## Co1 Cu1 Ga4 Sc2 (Amm2)
r2SCAN results
average volume of scandium atoms by Bader partitioning: 11.3 Å3
average volume of cobalt atoms by Bader partitioning: 15.8 Å3
average volume of copper atoms by Bader partitioning: 15.8 Å3
average volume of gallium atoms by Bader partitioning: 17.4 Å3

## C4H2O3 (P2_12_12_1)
r²SCAN+rVV10 results
carbon 2p occupation number per atom: 2.4
DOS-weighted average of E − E_VBM over occupied C 2p states: -4.91 eV
hydrogen 1s occupation number per atom: 0.7
DOS-weighted average of E − E_VBM over occupied H 1s states: -5.73 eV
oxygen 2p occupation number per atom: 4.5
DOS-weighted average of E − E_VBM over occupied O 2p states: -3.37 eV

## Ga1 Rh1 Sr2 (R3m)
r²SCAN+rVV10 results
bare Drude plasma energy: 3.81 eV
lowest principal unscreened plasma frequency: 3.04 eV
lowest plasmon frequency: 5.28 eV
LSPR quality factor −ε′/ε″ (λ = 633 nm): 0.35
fraction of incident sunlight absorbed by an opaque specimen: 42 %
daylight transmittance of a 10 nm film: 42 %

## K2AlP2S7 (C2/m)
HSE06 results
calculated direct gap E_g^dir: 3.28 eV
calculated SOC-corrected band gap: 3.20 eV

## Ir1 Mg1 (C2/m)
r2SCAN results
elastic constant C11: 232 GPa
elastic constant C12: 81.9 GPa
elastic constant C13: 92.0 GPa
elastic constant C22: 314 GPa
elastic constant C23: 96.9 GPa
elastic constant C33: 199 GPa

## Ba1 In2 Sn1 (P2_1/m)
r2SCAN results
V_zz at the Ba nucleus: 1.99 ×10²¹ V/m²
asymmetry parameter η of the Ba EFG tensor: 0.70
modulus of the barium nuclear quadrupole coupling e²Qq/h: 11.3 MHz
highest ν_NQR(Ba): 6.11 MHz
V_zz at the Sn nucleus: 4.62 ×10²¹ V/m²
asymmetry parameter η of the Sn EFG tensor: 0.10

## C1 Cu1 Mn1 Sc2 (P4/mmm)
r2SCAN results
scandium 3d occupation number per atom: 1.9
band center ε_3d − E_F of occupied Sc states: -1.95 eV
manganese 3d occupation number per atom: 5.6
band center ε_3d − E_F of occupied Mn states: -2.71 eV
copper 3d occupation number per atom: 9.7
band center ε_3d − E_F of occupied Cu states: -2.75 eV

## K4Si23 (Pm-3n)
r2SCAN results
ΔH_f: -0.03 eV atom⁻¹

## Nd3Co3Ga (Cmcm)
r2SCAN results
elastic constant C11: 122 GPa
elastic constant C12: 53.4 GPa
elastic constant C13: 51.3 GPa
elastic constant C22: 83.1 GPa
elastic constant C23: 60.3 GPa
elastic constant C33: 94.8 GPa

## In3 Nb1 Ti6 (P2_1/m)
r2SCAN results
plasma energy: 1.54 eV
root-mean-square Fermi velocity: 1.69 ×10⁵ m/s
ρ_0 × λ: 38.0 ×10⁻¹⁶ Ω m²
plasma frequency along the direction where it is lowest: 1.28 eV
ħω_p (max): 1.71 eV
ρλ along the most favorable axis: 32.2 ×10⁻¹⁶ Ω m²

## Ca2 K2 Np1 O6 (C2/m)
r²SCAN+U results
modulus of the calcium nuclear quadrupole coupling e²Qq/h: 3.29 MHz
highest ν_NQR(Ca): 0.705 MHz

## Cu1 N4 O10 (P2_1/m)
r²SCAN+rVV10 results
energy above the convex hull: 16 meV/atom
cohesive energy: 3.78 eV atom⁻¹
density: 2.69 g/cm³

## Y4AgIn (P4/mmm)
r2SCAN results
remark: metallic, and in good metals electrons carry most of the heat
electronic thermal conductivity κ_e at 300 K estimated using the Wiedemann-Franz law: 6.6 W/m·K
K/μ: 1.96
longitudinal speed of sound: 4.02 km/s
transverse acoustic velocity: 2.21 km/s
average sound velocity: 2.47 km/s
Debye temperature: 241 K
minimum lattice thermal conductivity: 0.51 W/m·K

## CeU2O7 (C2/m)
r²SCAN+U results
ΔH_f: -3.50 eV atom⁻¹

## Be1 F3 Rb1 (P2_12_12_1)
r2SCAN results
nearest-neighbour Be–F distance: 1.51 Å
nearest-neighbour Rb–F distance: 2.76 Å

## TiVS2 (Pmma)
r2SCAN results
absorption cross section per unit volume of a small sphere in water from 400 to 700 nm: 18 μm²/μm³
absorption cross section per unit volume of a small sphere in water from 700 to 1350 nm: 6.9 μm²/μm³